Calculated properties

ordered MnIn₀.₅Ga₀.₅ [P4/mmm]
functional: HSE06 hybrid DFT
remark: without LO-TO splitting
highest zone-center phonon: 191 cm⁻¹

BRh₃Zr [Pm3̄m]
functional: optB88-vdW
remark: without LO-TO splitting
highest zone-center phonon: 540 cm⁻¹